| crystal | case | theory | remark | ETS − EIS, with the adsorbed reactant as initial state [eV] |
|---|---|---|---|---|
| reaction Ru(CH2CHCHCH2)(PhEt)* → Ru(CH2CHCHCH2)* + PhEt* on Ru(0001) precovered with 0.6 PhEt per nm² | 1.59 nm² cell, PhEt: ethylbenzene | RPBE//rev-vdW-DF2 | the reactant is unbound in this method, so this means little | 0.03 |
| the reaction MoOCl4* → MoOCl3* + Cl* on Mo(110) precovered with 8.0 Cl per nm² | 1.12 nm² cell | optB88-vdW//rev-vdW-DF2 | the same calculation in rev-vdW-DF2 missed its lab check on clean surfaces' barriers; the layer rearranges into a higher form than its reference, and a lower one may exist; an adsorbed state may be short-lived; only an estimate, as no saddle converged | 0.27 |